Computed values

According to rev-vdW-DF2, an ordered monolayer of the thiol C12H10S (R-SH → RS* + ½ H2, R = biphenyl-4-yl) on (110) face of bare tungsten (molecular coverage 3.54 nm⁻², 1 per periodic cell) (remark: this kind of calculation missed its lab check; such tilts were far too large) has a tail-group tilt (from surface normal) of 42 degrees. At the ωB97M-V/SMD//B3LYP-D4 with no outer waters level, the [YF4(H2O)3]⁻ anion in water (distorted capped trigonal prismatic, singlet) shows a HOMO energy of -11.405 eV, an energy of the lowest unoccupied molecular orbital (which may be diffuse) of 0.666 eV, a Gibbs energy of solvation in a continuum solvent of -357.9 kJ/mol and a dipole moment about the center of mass of 10.27 D. At the LDA level, wurtzite Al0.67Sc0.33N with Ca on 8.33% of the cation sites and O on 8.33% of the anion sites (σ = 0, single SQS configuration, Al28Sc16Ca4N44O4) (remark: not checked against measurements) shows a lattice parameter a of 3.296 Å and a cell parameter c of 4.944 Å. At the RPBE level, atomic H adsorbed on Ru(0001), with a quarter layer of O in hcp hollows (2×2) (coverage 0.99 per nm²) shows a shortest H(adsorbate)-Ru(surface) bond length of 1.88 Å. At the r2SCAN level, N at the Σ3 (111)[1-10] symmetric tilt grain boundary in fcc Rh (most stable interstitial site, one solute atom per 0.75 nm²) (remark: this method missed its lab check) shows a solute trapping energy relative to an interstitial site in bulk Rh, negative if trapped of 0.00 eV. At the B2GP-PLYP-D3(BJ)//ωB97X-D3(BJ) level, the gas-phase dissociative electron attachment e⁻ + Si(tBu)F3 → Si(tBu)F2⁻ + F (remark: not checked against measurements) shows an E_th (thermochemical, 0 K) of 5.30 eV. At the optB88-vdW//rev-vdW-DF2 level, the dissociation of adsorbed AlH2Cl into adsorbed AlHCl and H on the Al/Rh-terminated RhAl(110) surface (remark: this method puts whole depositions too far uphill; a bond is so stretched that an adsorbate may be little more than its pieces) shows a reaction energy E_rxn, non-interacting separate adsorbates of -0.16 eV. At the r2SCAN-D4//ωB97X-D3(BJ) level, dissociative electron attachment to gas-phase Ni(CO)2 producing Ni(CO)⁻ and CO (remark: not checked against measurements) shows an E_th (thermochemical, 0 K) of 1.43 eV. According to HSE06, F on N's site next to a vacancy of Ga in wurtzite GaN [P63mc] (net spin 2 μB at charge +1 and 1 μB at charge 0) (remark: the spin is unsure; the carrier changes its orbital on the way; such barriers missed their lab check, and real ones can be far lower) has a Marcus activation energy for electron capture by the defect in charge state +1 of 1.14 eV, a classical thermal barrier for hole capture from the 1D configuration-coordinate model, starting charge state 0 of 0.41 eV and a Marcus-theory energy barrier to hole capture, initial charge 0 of 0.15 eV. At the HSE06 ΔSCF on r2SCAN+rVV10 geometries level, an O atom (bonded to H and C, and to Zn of the surface; donating an H bond to O) of intact adsorbed MeOH on bare amorphous InGaZnO4 (coverage 0.86 per nm²) (remark: its lab check passed, but had no case like this; one small patch, and a learned potential made the glass) shows an O 1s core-electron binding energy (CEBE) from the adsorbate-free substrate's vacuum level on a scale anchored to one measured line of 539.14 eV and a binding energy offset of the oxygen 1s photoemission peak from the substrate's own peak of 3.09 eV. At the ωB97X-D3(BJ) level, gaseous PO2Br⁺ (doublet, cation of: bromodioxophosphorus) shows a maximum Hirshfeld net spin (α − β) at any one oxygen centre of 0.68 and a Hirshfeld spin population on the Br atom of 0.28. At the PBEsol ΔSCF on r2SCAN+rVV10 geometries level, a surface Mo atom (bonded to 10 Mo, and to Mo of the adsorbate; 0.1 Å below the adsorbate-free surface's top heavy atom; one of 2 alike) beside the adsorbed product of the step MoCl3* → MoCl2* + Cl* (earlier: MoCl5 dissociates at its bond to Cl, then the fragment gives Cl to the face) on clean (110) surface of molybdenum (areal coverage of 0.89 per square nanometer) (remark: its lab check passed, but had no case like this; the product may have lower forms) shows an E_B(Mo 3d5/2) (E_F = 0, calibrated to one experimental line) of 227.44 eV and a binding energy offset of the molybdenum 3d5/2 photoemission peak from the substrate's own peak of -0.45 eV.